At the ωB97X-D3(BJ) level, the product complex of the gas-phase abstraction Ru(C2H5)Cp(CO)2 + F → Ru(CH3CH)Cp(CO)2 + HF (doublet spin state) shows a C-H bond length (bond that breaks during the reaction) of 1.83 Å, a Mayer bond order of the C–H bond broken in the reaction of 0.17, a F-H bond distance (bond that forms during the reaction) of 0.96 Å and a F–H Mayer BO (bond made in the reaction) of 0.86. At the ωB97X-D3(BJ) level, the gas-phase abstraction SiCl(CH3)3 + CF3 → SiCl(CH2)(CH3)2 + CHF3 shows a r_C–H (new bond in product 2) of 1.10 Å, a Mayer bond order of the new C-H bond in the second product of 0.99 and a Hirshfeld charge of the carbon atom in the second product of 0.21 e. At the ωB97X-D3(BJ) level, the transition state of the gas-phase abstraction Cu(Me-amd) + H → Cu(CH3NC(CH3)NCH2) + H2 (doublet path; Me-amd: N,N'-dimethylacetamidinate) shows a breaking carbon–hydrogen bond distance of 1.58 Å, an order of the breaking carbon-hydrogen bond from Mayer analysis of 0.32, a r_H–H (bond being formed) of 1.08 Å and a forming H···H Mayer bond order of 0.32. At the ωB97X-D3(BJ) level, the reactant complex of the gas-phase abstraction Hf(CH3O)4 + CH3 → Hf(CH3O)3(HCHO) + CH4 (doublet) shows a C-H bond length (bond that breaks during the reaction) of 1.11 Å, a Mayer bond order of the C–H bond broken in the reaction of 0.97, a C-H bond distance (bond that forms during the reaction) of 3.13 Å and a C–H Mayer BO (bond made in the reaction) of 0.00.